First-principles data

According to DFT-r2SCAN, the LaMgAg(20-21) surface (P-62m) has a surface energy of 0.90 J/m2.